Computed values

Task: estimate the DD-r2SCAN result for As on In's site in zinc-blende InP (F-43m) (net spin 1 μB at charge +1 and 0 μB at charge 0) (remark: such values missed their lab check).
Answer: vertical photoluminescence energy for electron capture at charge +1 0.37 eV, vertical absorption energy for exciting an electron from the defect at charge 0 to the conduction band 0.74 eV, vertical PL energy, valence band hole captured by the defect at q = 0 0.74 eV and vertical valence-band-to-defect transition energy, initial charge +1 1.11 eV

Q: What does a collision-limit estimate on PBE0-D3(BJ) with Lindemann falloff give for the gas-phase reaction Co(Me-amd)2 → Co(Me-amd) + Me-amd (Me-amd: N,N'-dimethylacetamidinate) (remark: not checked against measurements; a ground state's spin is unsure)?
A: The log10(k_max / s⁻¹) at 300 °C in 100 Pa N2, with k_max an upper bound on the rate constant is -15.8.